First-principles data

Within a calculation of effective masses (r²SCAN on HSE06's structure, without spin-orbit coupling), K2BeZnP2 [Pmmn] is found to have a hole mass in the lightest direction of 0.16 mₑ, a hole mass in the heaviest direction of 13.45 mₑ, a holes' distance to the next band at their edge of 0.08 eV, an electrons' least distance to the next band, among the states near their edge of 0.00 eV, a holes' least distance to the next band, among the states near their edge of 0.00 eV and a mean mass of the heavier carrier in r2SCAN of 0.54 mₑ.
Within HSE06+D3, IrO3 [No. 63] is found to have a volume of 12.2 Å³ per atom.
Within HSE06, Ba2SrNbO5(OH) [No. 4] is found to have a calculated band gap of 5.04 eV.
LiAl(CN2)2 [No. 12] was studied in r²SCAN, of the electrons alone, at long wavelengths, where its refractive index equals 1.853 and its birefringence equals 0.583.
Within derived from G₀W₀@r²SCAN, La2SnBr2 [R-3m] is found to have a calculated mismatch between the G0W0 gap and 0.95 eV of 0.54 eV.
Within PBE, Re2Co [No. 194] is found to have a largest atomic moment of 0.33 μB, a magnetisation of 0.00 T, a size of the spin polarisation at Fermi level of 0.0 % and a lead of parallel spins over the best other order of -1 meV per magnetic atom.
Within r²SCAN, for the best-conducting or the mean polarisation, ScRu3C [No. 221] is found to have an energy of the lowest plasmon for the best-conducting or the mean polarisation of 10.20 eV.
B2S3 [P-6c2] was studied in an independent-particle absorption spectrum (r²SCAN+rVV10, shifted to HSE06's gap), where its birefringence at 589 nm equals 0.751, its refractive index at 589 nm equals 2.31 and its calculated height of the onset of absorption above the band gap equals 0.00 eV.
Within HSE06, ordered Cs0.5Rb0.5PdTe2 [No. 13] is found to have a calculated band gap of 1.10 eV.
Within r²SCAN+rVV10, RbCl3 [No. 194] is found to have a lowest optical vibration at Γ of -20 cm⁻¹ and a highest vibration at Γ, with the longitudinal shift of 327 cm⁻¹.
Within r²SCAN+rVV10, Bi(HF2)F4 [No. 2] is found to have a volume of 12.4 Å³ per atom.
Na3SnSb3Te7 [No. 146] was studied in r²SCAN+rVV10, where its net moment equals 0.00 μB per atom.
Within rev-vdW-DF2, Tl2BrF [No. 140] is found to have a net moment of 0.00 μB per atom.
Within r2SCAN, Cs2InF5 [No. 123] is found to have a volume of 23.6 Å³ per atom.
Within HSE06, Sr3AsN [P63/mmc] is found to have a calculated least direct gap of 1.23 eV, a density of 4.43 g/cm³ and an energy above competing phases of 63 meV/atom.
Y2Sc2Pb2C [No. 139] was studied in r2SCAN, where its volume equals 23.5 Å³ per atom.
RbBaBr3 [No. 161] was studied in r²SCAN+rVV10, where its largest coupling of a longitudinal thickness vibration equals 0.2 %, its largest longitudinal piezoelectric stress coefficient equals 0.04 C/m², its largest transverse coefficient e31,f of a clamped film equals 0.09 C/m², its largest harvesting figure e31,f²/ε equals 0.2 GPa, its hydrostatic piezoelectric coefficient equals 3.2 pC/N and its least principal strain coefficient in a field along the polar axis equals -3.9 pC/N.
Ba2TiPoO6 [No. 148] was studied in a calculation of effective masses (r²SCAN on HSE06's structure, without spin-orbit coupling), where its mean hole mass in r2SCAN equals 0.42 mₑ, its density-of-states mass of the electrons equals 4.24 mₑ, its electron mass in the lightest direction equals 1.92 mₑ, its electron mass in the heaviest direction equals 1.96 mₑ, its electrons' distance to the next band at their edge equals 0.10 eV and its density-of-states mass of the holes equals 1.02 mₑ.
Within r²SCAN+rVV10, LaAcCrS4 [No. 107] is found to have a volume of 23.0 Å³ per atom.
YPdZn [No. 62] was studied in r2SCAN, where its energy of formation equals -0.77 eV per atom.
orthorhombic SnSe [No. 62] was studied in r²SCAN+rVV10, where its mean electron mass equals 0.16 electron masses.
Mg2NiPd [No. 225] (wavelength: 633, thickness: 10) was studied in PBEsol, from the optical spectrum, where its plasma energy of the free electrons equals 6.62 eV.
Within r2SCAN, CuBe2InTe4 [No. 121] is found to have an energy of formation of -0.38 eV per atom.
Measurements on In2Se3 (hexagonal) find a density of 5.8 g/cm³ (298 K). Measurements on In2Se3 (phase not stated) find a cohesive energy of 3.05 eV per atom (heats of formation). Within r²SCAN+rVV10, β-In2Se3 [No. 166] is found to have a density of 6.09 g/cm³, an energy above competing phases of 14 meV/atom and a cohesive energy of 3.34 eV/atom.